Simulation summary

Q: What does harmonic transition-state theory on r2SCAN+rVV10//rev-vdW-DF2 give for the reaction Ir(EtCp)(cod)* + O* → Ir(EtCp)* + cyclo[CH(O)CH2CH2CHCHCH2CH2CH]* on Ir(211) precovered with 7.7 O per nm² (1.82 nm² cell, cod: 1,5-cyclooctadiene) (remark: the same calculation in rev-vdW-DF2 missed its lab check on clean surfaces' barriers; the path may rise further; only an estimate, as no saddle converged; may be too fast, as any rise to the separated fragments isn't counted; further bonds break past the saddle)?
A: The log₁₀(k1/s⁻¹), forward step, per site with θ = 1 for each adsorbed reactant, T = 200 °C is -18.7, the log₁₀(k1/s⁻¹), forward step, per site with θ = 1 for each adsorbed reactant, T = 300 °C is -12.8 and the log₁₀(k1/s⁻¹), forward step, per site with θ = 1 for each adsorbed reactant, T = 400 °C is -8.6.